Q: What does HSEsol give for rocksalt MgS?
A: The calculated E_gap is 3.78 eV.

Task: estimate the PBE result for orthorhombic Gd1 O3 Sc1 (space group Pnma) (-1.5% [100] uniaxial strain).
Answer: magnetic moment per atom 1.40 μB/atom

Q: What does PET-OMAD-S (machine-learned potential) give for tetragonal Ca1 I4 Li2 (space group P-42m)?
A: The elastic modulus C44 is 3.40 GPa.

Task: estimate the EAM (force field) result for Fe4CoPt2Ni (space group R3m).
Answer: lowest ω_opt(Γ) (< 0 if imaginary) 101.3 cm^-1

Q: What does PET-OMAD-S (machine-learned potential) give for tetragonal Hg5 Se4 Te1 (space group I-4m2)?
A: The lowest ω_opt(Γ) (< 0 if imaginary) is 11.45 cm^-1.

Q: What does SevenNet-l3i5 (machine-learned potential) give for orthorhombic Ge1 Si1 Ti1 (space group F222)?
A: The volume per atom is 15.0 A^3/atom.

Q: What does LDA give for WC-type ZrTe (biaxially strained by -0.75% in the (0001) plane)?
A: The strain energy per atom is 0.995 meV/atom and the average in-plane stress (tensile positive) is -1.023 GPa.

Q: What does r²SCAN+SOC give for orthorhombic As1 Bi3 Ga4 (space group Amm2)?
A: The electronic density of states near the Fermi level (within about 0.2 eV) is 0.102 states/eV per atom.